Simulation summary

crystal, case, theory, remark, log10 of the unblocked reaction probability per gas-surface encounter at 300 °C (no blocking by the layer)
dissociation of adsorbed Pt(CH₃)₂(CO)₂ into adsorbed Pt(CH₂)(CH₃)(CO)₂ and adsorbed H on the Si-terminated (011) surface of PtSi (b < a < c setting) precovered with 5.7 I per nm², slab cell with a surface area of 1.58 nm², harmonic transition-state theory on RPBE//rev-vdW-DF2, "the surface itself rearranges; may be too fast, as any rise to the separated fragments isn't counted", -38.8
the reaction HCOOH* → CHOH* + O* on Ir(111) precovered with 2.9 CH2CHCH2 per nm², 1.03 nm² cell, harmonic transition-state theory on optB88-vdW//rev-vdW-DF2, the same calculation in rev-vdW-DF2 missed its lab check on clean surfaces' barriers; any barrier to entering the layer is left out, -7.5
the reaction Al(CH3)3* → Al(CH3)2* + CH3* on Rh(211) precovered with 1.7 hfac per nm², "1.78 nm² cell, hfac: hexafluoroacetylacetonate", harmonic transition-state theory on r2SCAN+rVV10//rev-vdW-DF2, "the same calculation in rev-vdW-DF2 missed its lab check on clean surfaces' barriers; the layer has a lower arrangement that the search missed; the layer rearranges into a higher form than its reference, and a lower one may exist; the search may have missed a lower arrangement of the layer; the slab's lower magnetic state isn't used; may be too fast, as any rise to the separated fragments isn't counted", 0.0
the reaction Si3H8* → SiH3SiHSiH3* + H* on Ni/Si-terminated NiSi(111) precovered with 2.6 PF3 per nm², 1.16 nm² cell, harmonic transition-state theory on r2SCAN+rVV10//rev-vdW-DF2, the same calculation in rev-vdW-DF2 missed its lab check on clean surfaces' barriers; any barrier to entering the layer is left out, -1.1